Calculations on the (112) surface of NiZn3 (I4/mmm) with PET-MAD, on structures that it relaxed and DFT didn't (remark: on (112), with the saddle 0.21 eV below the gas) yield a MLIP activation barrier E_a for H2 dissociation from the gas phase at MLIP-optimized geometries of 0.00 eV. With PET-MAD, on structures that it relaxed and DFT didn't, we obtain for the Se4 Ti5 (110) surface (I4/m, no. 87) (remark: on (110), next to Ti) a MLIP activation barrier E_a for H2 dissociation from the gas phase at MLIP-optimized geometries of 1.345 eV, an activation energy for H2* dissociation (ML potential energies and geometries) of 1.46 eV, a transition-state energy for H2 dissociation (MLIP energies and geometries) of 1.34 eV and a H2 dissociation final-state energy E_FS (adjacent fragments, ML potential energies and geometries) of 0.64 eV. Calculations on the Ca2 Mg1 Pd2 (112) surface (Immm, no. 71) with PET-MAD, on structures that it relaxed and DFT didn't (remark: on (112), next to Pd) yield a MLIP activation barrier E_a for H2 dissociation from the gas phase at MLIP-optimized geometries of 0.16 eV, an activation energy for H2* dissociation (ML potential energies and geometries) of 0.22 eV and a transition-state energy for H2 dissociation (MLIP energies and geometries) of 0.16 eV. With PET-MAD, on structures that it relaxed and DFT didn't, we obtain for the (111) surface of Nb3Cr3C (Fd-3m) (remark: on the Nb side of (111), with the saddle 0.27 eV below the gas) a MLIP activation barrier E_a for H2 dissociation from the gas phase at MLIP-optimized geometries of 0.00 eV. Calculations on the CrSi2-type TaGe2 (11-21) surface with PET-MAD, on structures that it relaxed and DFT didn't (remark: on (11−21), with the saddle 0.40 eV below the gas) yield a MLIP activation barrier E_a for H2 dissociation from the gas phase at MLIP-optimized geometries of 0.00 eV. Calculations on the N1 Si1 Ti2 (10-10) surface (P6_3/mmc, no. 194) with PET-MAD, on structures that it relaxed and DFT didn't (remark: on (10−10), next to Si and Ti) yield a MLIP activation barrier E_a for H2 dissociation from the gas phase at MLIP-optimized geometries of 0.32 eV, an activation energy for H2* dissociation (ML potential energies and geometries) of 0.62 eV, a transition-state energy for H2 dissociation (MLIP energies and geometries) of 0.32 eV and a H2 dissociation final-state energy E_FS (adjacent fragments, ML potential energies and geometries) of 0.20 eV. With PET-MAD, on structures that it relaxed and DFT didn't, we obtain for the spinel TiS2 (100) surface (remark: on (100), nearest to S and Ti) a MLIP activation barrier E_a for H2 dissociation from the gas phase at MLIP-optimized geometries of 0.77 eV, an activation energy for H2* dissociation (ML potential energies and geometries) of 0.83 eV, a transition-state energy for H2 dissociation (MLIP energies and geometries) of 0.77 eV and a H2 dissociation final-state energy E_FS (adjacent fragments, ML potential energies and geometries) of 0.68 eV. Calculations on the Al2 Ir2 Nd1 (001) surface (P4/nmm, no. 129) with PET-MAD, on structures that it relaxed and DFT didn't (remark: on the first side of (001)) yield a MLIP activation barrier E_a for H2 dissociation from the gas phase at MLIP-optimized geometries of 0.00 eV. Calculations on the Cr3 Ga1 N1 (100) surface (P-4m2, no. 115) with PET-MAD, on structures that it relaxed and DFT didn't (remark: on the CrGa side of (100), with the saddle 0.35 eV below the gas) yield a MLIP activation barrier E_a for H2 dissociation from the gas phase at MLIP-optimized geometries of 0.00 eV. Calculations on the (0001) surface of WRu7 (P-6m2) with PET-MAD, on structures that it relaxed and DFT didn't (remark: on the Ru side of (0001), with the saddle 0.06 eV below the gas) yield a MLIP activation barrier E_a for H2 dissociation from the gas phase at MLIP-optimized geometries of 0.00 eV.